Calculated properties

[r2SCAN meta-GGA] hexagonal W2Ir3Co3 (P-6m2, no. 187), Rh-on-Ir substitution, with 16.7% rhodium: density of states within about 0.4 eV of the Fermi energy = 0.542 states/eV per atom, electron spin polarization in an energy window around E_F = -5.71 %, total magnetization of the cell = 6.496 μB, maximum local spin moment = 1.305 μB
[HSE03] calcite-type FeBO3 (R-3c, no. 167), Mn-on-Fe substitution, 1 out of 8: calculated electronic gap between occupied and empty levels = 1.372 eV, total magnetization of the cell = 1 μB, maximum local spin moment = 4.243 μB
[DFT-LDA] hexagonal SrNi2Ge (P6_3/mmc, no. 194), Cu-on-Ni substitution, 1 out of 16: density of states within about 0.4 eV of the Fermi energy = 0.611 states/eV per atom
[r²SCAN+D3(BJ)-ATM] tetragonal BaZnIn6 (P4/mmm, no. 123): density of states within about 0.4 eV of the Fermi energy = 0.282 states/eV per atom
[r²SCAN+SOC] tetragonal LaGa6Al (P4/mmm, no. 123): density of states within about 0.4 eV of the Fermi energy = 0.319 states/eV per atom
[GAM] triclinic H3CdSI3 (P1, no. 1), two-dimensional crystal, 1 monolayer (remark: doubtful): electron affinity χ = 2.91 eV
[HSE06 hybrid DFT] orthorhombic MgCdO2 (Pmmn, no. 59), neutral vacancy on the O sublattice (next to 2 Cd and 4 Mg), calculated in a cell of 32 atoms: calculated width of the largest electronic gap close to E_F = 2.116 eV, calculated electronic gap between occupied and empty levels = 2.116 eV
[r²SCAN+SOC] RbAlSbH (R3m), (11-20) surface, 13.1 Å film (remark: doubtful: it includes the strain energy of another functional's geometry): specific surface energy = 0.40 J m-2
[r2SCAN meta-GGA] trigonal Sc2C (P-3m1, no. 164), Si-on-C substitution, 1 out of 9: lattice parameter along the a axis = 3.380 Å, lattice constant c = 5.703 Å, average nearest-neighbor distance at the 6-coordinate dopant site = 2.541 Å, atomic volume change ΔΩ/Ω_0 = 4.199 %
[HISS] orthorhombic WHg2TlF6 (Immm, no. 71), (010) face, thickness t = 7.8 Å (remark: doubtful: it includes the strain energy of another functional's geometry): specific surface energy = 0.01 J m-2
[DFT (PBEsol)] Pt8Te (I4/mmm), (001) surface, 4.0 Å film: calculated bandgap energy = 0.00 eV
[DFT (PBEsol)] rhombohedral Ti5W3C4 (R3m, no. 160), vanadium-on-W substitution (site 3 of 3), 1 out of 12: density of states within about 0.4 eV of the Fermi energy = 0.685 states/eV per atom
[r2SCAN meta-GGA] monoclinic Mg5Zn3O8 (P2/m, no. 10), Li-on-Mg substitution (site 2 of 3), 1 out of 10: substitution energy = 3.49 eV
[HSE06 hybrid DFT] Zn3Se2Te (P3m1), Cl substituting for Se (site 1 of 2), 1 in 8 (remark: doubtful: it includes the strain energy of another functional's geometry): substitution energy = 1.51 eV
[r²SCAN+rVV10] monoclinic V2MoTe6 (C2/m, no. 12): density of states within about 0.2 eV of the Fermi energy = 0.347 states/eV per atom
[HISS] K2NaScF6, thin (100)-oriented layer, approximately 12 Å thick: ionization energy = 9.10 eV
[CAM-B3LYP] monoclinic CaAl2O4 (P2_1/m, no. 11), Pb-on-Al substitution (site 1 of 2), 1 out of 8: calculated electronic gap between occupied and empty levels = 4.025 eV, total magnetization of the cell = 1 μB, maximum local spin moment = 0.274 μB
[HSE06 hybrid DFT] PdIn (P213), (001) surface, 5.2 Å film (remark: doubtful): density of states within about 0.2 eV of the Fermi energy = 0.441 states/eV per atom
[DFT (PBEsol)] rhombohedral GdZnPO (R-3m, no. 166), (11-20) face, thickness t = 3.9 Å: specific surface energy = 0.97 J m-2
[HSEsol] trigonal Mg2YAs2 (P-3m1, no. 164), (11-20) face, thickness t = 10.7 Å (remark: doubtful: it includes the strain energy of another functional's geometry): specific surface energy = 0.98 J m-2
[HSE06 hybrid DFT] trigonal Cd2ZnS2Te (P3m1, no. 156), (11-20) face, thickness t = 4.1 Å: calculated bandgap energy = 3.15 eV
[DD-RSH-CAM] rhombohedral ScBi3S6 (R-3, no. 148), As-on-S substitution (site 2 of 2), 1 out of 24: calculated width of the largest electronic gap close to E_F = 1.087 eV, calculated electronic gap between occupied and empty levels = 1.034 eV, total magnetization of the cell = 1 μB, maximum local spin moment = 0.416 μB
[r²SCAN+rVV10] tetragonal Cu6MnWSe8 (P-4m2, no. 115), P-on-Se substitution (next to 3 Cu and 1 Mn), 1 out of 16: total magnetization of the cell = 5 μB, maximum local spin moment = 3.551 μB
[SevenNet-l3i5 (machine-learned potential)] rhombohedral NaSr3Be3B3O9F4 (R3m, no. 160), neutral interstitial F, pure-element reservoirs, 46-atom supercell: ΔE_f = -1.13 eV
[HSE06 hybrid DFT] monoclinic MgCd2ZnO4 (C2/m, no. 12), In-on-Cd substitution, 1 out of 8: calculated width of the largest electronic gap close to E_F = 1.761 eV, calculated electronic gap between occupied and empty levels = 0.000 eV
[rev-vdW-DF2] tetragonal ScHfSn (P4/nmm, no. 129), (100) face, thickness t = 10.5 Å (remark: doubtful: it includes the strain energy of another functional's geometry): specific surface energy = 1.70 J m-2
[mTASK] tetragonal BaZrO3 (I4/mcm, no. 140): calculated width of the largest electronic gap close to E_F = 4.704 eV, calculated electronic gap between occupied and empty levels = 4.704 eV; vs measured: BaZrO3 (cubic perovskite, Pm-3m): band gap 5.3 eV
[SOGGA] orthorhombic TaNbWVS8 (Pmm2, no. 25) (remark: doubtful: it includes the strain energy of another functional's geometry): E_f = -1.01 eV/atom
[r²SCAN+rVV10] hexagonal Mo2STe3 (P-6m2, no. 187), neutral Mo-on-Te antisite (site 1 of 3), calculated in a cell of 48 atoms (remark: doubtful: the moment doesn't fit the electron count, so bands are partly filled on this k-mesh): total magnetization of the cell = 1.877 μB, maximum local spin moment = 1.076 μB
[HSE06 hybrid DFT] Cs2N3Br (P4/mbm), (100) surface, 12.5 Å film: mean nearest-neighbour (NN) spacing = 2.269 Å, film thickness t from the outermost nuclear positions = 11.04 Å, shortest interatomic distance = 1.162 Å
[DFT (PBEsol)] double perovskite La2ZnIrO6, (010) face, thickness t = 8.6 Å: specific surface energy = 1.34 J m-2
[optB88-vdW] CaIn2Ir4Sn4 (I-42m), (001) surface, 9.6 Å film (remark: doubtful: it includes the strain energy of another functional's geometry): specific surface energy = 1.41 J m-2